Computed values

Task: estimate the DFT (PBEsol) result for a (110)-oriented Hg2Ti4N surface (Fd-3m, No. 227).
Answer: electron work function 3.84 eV